crystal	case	method	remark	result
amorphous In-Ga-O with In:Ga = 1:5	O atom (bonded to 3 Ga at 1.86 to 1.88 Å) (the 2nd highest in coupling of 3 such), quenched, defect-free, sample ID 4	HSE06 on r2SCAN geometries	such values missed their lab check; a learned potential made the glass	quadrupole coupling C_Q of ¹⁷O 6.42 MHz
amorphous In-Ga-Zn oxide (In:Ga:Zn = 3:2:1)	O atom (bonded to 1 In, 1 Ga and 2 Zn; 3.59 Å from the defect) at an O vacancy (charge 0; the missing O was bonded to 1 In, 2 Ga and 1 Zn; nearest metals Ga at 1.8 Å, In at 1.8 Å, Zn at 2.5 Å, Ga at 2.5 Å and Ga at 3.5 Å)	HSE06 on r2SCAN geometries	such values missed their lab check; a learned potential made the glass; the sign means little, as η is near 1	quadrupole coupling C_Q of ¹⁷O 2.02 MHz
amorphous InGaZnO_x (In/Ga/Zn molar ratio 2/3/1)	O atom (bonded to 2 In and 2 Zn at 1.94 to 2.35 Å), quenched, defect-free, sample ID 4	DFT (r2SCAN)	such values missed their lab check; a learned potential made the glass	quadrupole coupling C_Q of ¹⁷O -3.16 MHz; field-gradient asymmetry η 0.89
amorphous In-Ga-O with In:Ga = 2:1	O atom (bonded to 3 In and 1 Ga; 3.61 Å from the defect) at interstitial H (charge +1; as a hydroxyl; nearest metals In at 2.5 Å, In at 2.6 Å, In at 2.8 Å, Ga at 2.8 Å and In at 3.1 Å)	DFT (r2SCAN)	such values missed their lab check; a learned potential made the glass; the sign means little, as η is near 1	quadrupole coupling C_Q of ¹⁷O -2.41 MHz; field-gradient asymmetry η 1
amorphous Ga-Zn-O with Ga:Zn = 1:1	O atom (bonded to 1 Ga and 2 Zn; 3.27 Å from the defect) at an O vacancy (charge +2; the missing O was bonded to 3 Ga; nearest metals Ga at 1.8 Å, Ga at 1.8 Å, Ga at 2.3 Å, Zn at 3.3 Å and Zn at 3.4 Å)	LAK on r2SCAN geometries	such values missed their lab check; a learned potential made the glass; includes a lasting rearrangement of the glass	quadrupole coupling C_Q of ¹⁷O 4.12 MHz
amorphous In-Zn oxide (In:Zn = 5:1)	O atom (bonded to 3 In and 1 Zn at 2.04 to 2.28 Å), defect-free, quenched sample 6	DFT (r2SCAN)	such values missed their lab check; a learned potential made the glass	quadrupole coupling C_Q of ¹⁷O -3.08 MHz; field-gradient asymmetry η 0.85
amorphous form of Ga2O3	O atom (bonded to 3 Ga; 3.42 Å from the defect) at an O vacancy with one H 2.3 Å away (charge -1; as H on metal; the missing O was bonded to 3 Ga; the metals nearest to the vacant site are Ga at 1.0 Å, Ga at 1.7 Å, Ga at 3.0 Å, Ga at 3.5 Å and Ga at 3.6 Å)	HSE06 on r2SCAN geometries	such values missed their lab check; a learned potential made the glass; metals trap two of the electrons; includes a lasting rearrangement of the glass	quadrupole coupling C_Q of ¹⁷O 6.34 MHz
amorphous InGaZnO_x (In/Ga/Zn molar ratio 1/2/1)	O atom (bonded to 2 Ga and 1 Zn at 1.87 to 1.96 Å), quenched, defect-free, sample ID 7	DFT (r2SCAN)	such values missed their lab check; a learned potential made the glass; the sign means little, as η is near 1	quadrupole coupling C_Q of ¹⁷O 5.18 MHz; field-gradient asymmetry η 0.93
amorphous Ga-Zn-O with Ga:Zn = 5:1	O atom (bonded to 3 Ga; 2.82 Å from the defect) at interstitial H (charge -1; as H on metal; nearest metals Ga at 1.6 Å, Zn at 2.2 Å, Zn at 2.8 Å, Ga at 2.9 Å and Ga at 3.0 Å)	LAK on r2SCAN geometries	such values missed their lab check; a learned potential made the glass; usually not the lowest form at this charge	quadrupole coupling C_Q of ¹⁷O 5.43 MHz
amorphous In-Zn-O with In:Zn = 2:1	O atom (bonded to 3 In; 3.11 Å from the defect) at an O vacancy holding one H (charge +1; as H on metal; the missing O was bonded to 3 In and 1 Zn; nearest metals In at 2.1 Å, In at 2.2 Å, In at 2.5 Å, Zn at 2.7 Å and In at 3.6 Å)	HSE06 on r2SCAN geometries	such values missed their lab check; a learned potential made the glass; includes a lasting rearrangement of the glass	quadrupole coupling C_Q of ¹⁷O 4.38 MHz
amorphous InGaZnO_x (In/Ga/Zn molar ratio 3/1/2)	O atom (bonded to 1 In, 1 Ga and 2 Zn; 3.54 Å from the defect) at an O vacancy (charge 0; the missing O was bonded to 3 In and 1 Ga; nearest metals In at 1.5 Å, Ga at 1.8 Å, In at 2.3 Å, In at 2.4 Å and Zn at 3.0 Å)	LAK on r2SCAN geometries	such values missed their lab check; a learned potential made the glass; it may ionize in a larger cell	quadrupole coupling C_Q of ¹⁷O -2.10 MHz
amorphous InGaZnO_x (In/Ga/Zn molar ratio 3/1/1)	O atom (bonded to 1 In, 1 Ga and 1 Zn; 2.36 Å from the defect) at an O vacancy (charge +2; the missing O was bonded to 2 In and 1 Ga; nearest metals Ga at 2.1 Å, In at 2.2 Å, In at 2.3 Å, In at 3.2 Å and Zn at 3.3 Å)	DFT (r2SCAN)	such values missed their lab check; a learned potential made the glass; includes a lasting rearrangement of the glass	quadrupole coupling C_Q of ¹⁷O 5.52 MHz; field-gradient asymmetry η 0.05
amorphous In-Ga-Zn oxide (In:Ga:Zn = 1:4:1)	O atom (bonded to 3 Ga; 2.86 Å from the defect) at interstitial H (charge +1; as a hydroxyl; nearest metals Ga at 2.5 Å, Ga at 2.6 Å, Ga at 2.6 Å, Ga at 3.1 Å and Ga at 3.2 Å)	LAK on r2SCAN geometries	such values missed their lab check; a learned potential made the glass	quadrupole coupling C_Q of ¹⁷O 5.48 MHz
amorphous InGaZnO_x (In/Ga/Zn molar ratio 5/1/3)	O atom (bonded to 3 In and 1 Zn; to 2 In and 1 Zn without the defect; 2.75 Å from the defect) at an O vacancy with one H 3.7 Å away (charge +1; as H on metal; the missing O was bonded to 3 In and 1 Zn; the metals nearest to the vacant site are Zn at 1.6 Å, In at 2.1 Å, In at 2.6 Å, Zn at 3.0 Å and In at 3.0 Å)	LAK on r2SCAN geometries	such values missed their lab check; a learned potential made the glass	quadrupole coupling C_Q of ¹⁷O -2.09 MHz
amorphous In-Ga oxide (In:Ga = 1:2)	O atom (bonded to 3 Ga; 2.69 Å from the defect) at an O vacancy (charge +2; the missing O was bonded to 2 In and 1 Ga; nearest metals In at 2.1 Å, Ga at 2.2 Å, In at 2.5 Å, In at 2.9 Å and In at 3.1 Å)	DFT (r2SCAN)	such values missed their lab check; a learned potential made the glass; includes a lasting rearrangement of the glass	quadrupole coupling C_Q of ¹⁷O 5.31 MHz; field-gradient asymmetry η 0.24
amorphous In-Ga oxide (In:Ga = 1:1)	O atom (bonded to 2 In and 1 Ga; 3.65 Å from the defect) at an O vacancy holding two H (charge +2; as one H on metal and a hydroxyl; the missing O was bonded to 2 In and 1 Ga; nearest metals Ga at 1.8 Å, In at 2.3 Å, In at 2.9 Å, In at 3.7 Å and Ga at 3.7 Å)	DFT (r2SCAN)	such values missed their lab check; a learned potential made the glass	quadrupole coupling C_Q of ¹⁷O 5.09 MHz; field-gradient asymmetry η 0.69